With DFT-r2SCAN, we obtain for kyanite (Al2SiO5) (at 1.5 gigapascals) a hole effective mass (harmonic mean over directions) of 2.370 mₑ.
With DFT-PBE, we obtain for a 2D form of ordered W0.5Mo0.5O3 (in-plane ε_xx = ε_yy = +1%) (remark: doubtful) a CBM depth below vacuum of 8.6 eV.
Calculations on AuCu2AsSe3S (Cm, No. 8) ([001] axis strained uniaxially by -3%) with DFT-PBE yield a first-shell S bond distance (max.) of 2.440 angstrom and an average strain perpendicular to the loading direction of 1.083 %.
With DFT-PBEsol, we obtain for NbMnCoTl (F-43m) (remark: not the ground state) a cell volume per atom of 15 Å3/atom.